Simulation summary

r²SCAN predicts that Pb4MgSe5 [I4] has a ΔH_f of -0.81 eV/atom.
HSE predicts that a (101̄1)-oriented surface of RuRh [P3̄m1, No. 164] (9.0-Å-thick slab) has a WF of 4.63 eV.
GGA-PBEsol predicts that niobium at the molybdenum position in wolframite-type NiMoO₄ (1-in-4 replacement) has a net spin magnetization integrated over the cell of 7 μ_B and a maximum local spin moment of 1.340 μ_B.
r2SCAN+D3(BJ)-ATM gives Zn₂GeSi₂O₈ [C2/m, No. 12] (remark: doubtful: it includes the strain energy of another functional's geometry) a ΔH_f of -2.21 eV/atom.
r2SCAN+D3(BJ)+SOC gives the (11-20) surface of Nb2CSi [P63/mmc] (8.0 Å film) a theoretical energy band gap of 0.00 eV.
DFT-LDA gives CoNi2Sn4 [R-3m] (remark: doubtful: it includes the strain energy of another functional's geometry) a ΔH_f of -0.05 eV/atom.
r²SCAN predicts that a (010)-oriented surface of Mg₂Ir₃Zn₃ [Amm2, No. 38] (17.8-Å-thick slab) has a surface energy of 1.57 J/m2.
vdW-DF-C09 predicts that a (101̄1)-oriented surface of AuAg₄ [R3̄m, No. 166] (9.9-Å-thick slab) has a theoretical energy band gap of 0.00 eV.
GGA-PBEsol predicts that neutral germanium on the uranium site in scheelite-type UGeO₄ (periodic cell with 24 atoms) has an average nearest-neighbor outward relaxation at the defect site of 0.074 Å and a maximum host-atom displacement of 0.158 Å.
r²SCAN gives FrLiPo [P4/nmm, No. 129] a lattice parameter a of 5.233 Å and a c-axis length of 8.662 Å.
GGA-PBEsol gives a neutral Ni vacancy in NiO [Fm-3m] (32-atom cell, O-rich) (remark: not the ground state; doubtful) a formation enthalpy of -2.66 eV.
WC predicts that Be3ZnTe4 [P-43m] has a theoretical energy band gap of 1.71 eV.
GGA-PBEsol gives strontium at the barium position (12-fold site) in Ba₂Ta₂O₇ [Cmcm, No. 63] (1-in-8 replacement) a substitution energy E_sub of -0.01 eV.
TASK gives Ca₂CdAsSb [Cmc2₁, No. 36] a theoretical energy band gap of 1.66 eV.
r²SCAN gives bismuth at the lead position (site 7 of 9) in Pb₅Ge₃O₁₁ [P3, No. 143] (1-in-15 replacement) a substitution energy E_sub of 1.96 eV.
vdW-DF3-opt2 predicts that carbon at the sulfur position in NiAs-type TiS (1-in-18 replacement) (remark: doubtful: it includes the strain energy of another functional's geometry) has a substitution energy E_sub of 2.73 eV.